DFT results

## Al₂In₄AsPSb₄ (#5)
MN12-SX results
theoretical band gap: 0.4 eV

## Co₂SrGeP (#107)
r²SCAN results
theoretical band gap: 0.0 eV